Task: estimate the DFT-HSE06 result for B(F) in trigonal YOF (remark: a charge may not be stable; the carriers may be the host's own).
Answer: lower limit of the stable charge states -4 e

Q: What does r2SCAN ΔSCF on r2SCAN+rVV10 geometries give for a C atom (bonded to H, O and C) of intact adsorbed benzaldehyde on dehydrated amorphous SiO₂ with strained, exposed Si sites and 1.4 free OH/nm² (areal coverage of 0.69 per square nanometer) (remark: not checked against measurements; one small patch, and a learned potential made the glass; the surface is metastable, as it has a lower form; at best metastable, as a reacted form is lower)?
A: The initial-state part of the C 1s shift (relative to C bonded to H, O and C in gaseous benzaldehyde) is 2.12 eV.